DFT results

Ac2Si2S7 (space group Pc) by r²SCAN → total magnetic moment per atom 0.00 μ_B/atom
awaruite (Ni3Fe) by r²SCAN → total magnetic moment per atom 1.33 μ_B/atom [lab value: saturation moment per atom = 1.22 μB (single crystal, 300 K, atomically ordered, volume magnetization)]